compound	space group	case	method	result
La4Sb2I3	P-3m1	-	r2SCAN+rVV10	magnetization M 0.0 μ_B/atom
Y2Ga3	I4/mmm	-	r2SCAN	charge-current spin polarization Pj (majority spin positive) 0.00 %; minimum plasma frequency over all directions 3.00 eV; max. eigenvalue of the ωp tensor 6.21 eV; ρ0λ 15.0 10⁻¹⁶ Ω m²; (ρλ)_min (best transport axis) 11.9 10⁻¹⁶ Ω m²; ρλ figure of merit along the least favorable axis 31.0 10⁻¹⁶ Ω m²
CuSi2P3	Cc	-	r2SCAN	crystal density 3.30 g/cm³; formation energy with respect to competing phases -100 meV/atom; cohesive energy of the solid 4.17 eV atom⁻¹
SrNb2O4	Pbcm	-	r2SCAN	bulk elastic modulus 160 GPa
Sr3TaAs3O	Pnma	-	r2SCAN	electronic dielectric constant 6.60; wavenumber of the lowest optical phonon at the Γ point 25 cm-1; frequency of the highest optical mode at the Γ point (LO–TO splitting included) 692 cm-1; average frequency of the IR-active modes 119 cm-1; smallest principal static dielectric constant 9.74
Zn3WN4	Pmn21	(010) surface	r2SCAN+rVV10	IP 5.6 eV
Sc2TlP	R-3m	-	Boltzmann equation in r2SCAN	off-diagonal share of the lattice thermal conductivity at 300 K from r2SCAN Boltzmann transport 1.73 %; mean relative spectral width of the phonon modes at 300 K from Boltzmann transport theory at the r²SCAN level 2.10 %
BaSb2O(BO3)2	Pnma	-	r2SCAN	G-modulus 14 GPa; tensile modulus 36 GPa